Computed values

crystal & case & theory & remark & rise of the departing fragment (at 155.8 fs) [Å] & rise of the departing fragment (at 205.3 fs) [Å] & rise of the departing fragment (at 263.8 fs) [Å] \\
\hline
hydroxylated monoclinic HfO2(-111), with 2.3 terminal OH and 2.3 bridging OH per nm², then modified (OH replaced by F: 3.1 per nm²) & recoil ejection of HfF2 from the surface, kick along the outward normal to the group HfF2 as a whole with ligands that it shared with its neighbours, which has 5 Hf-O and 1 F-Hf bonds to the surface and whose Hf lies 1.85 Å below the highest atom, 1.31 nm² cell at 0 K, one trajectory after a recoil of 17.37 eV, the departing fragment being the kicked atoms with any ligands that hung on them, less any that have broken away & r2SCAN molecular dynamics & may be off, as the trajectory didn't conserve energy well & 3.51 & 4.01 & 4.50 \\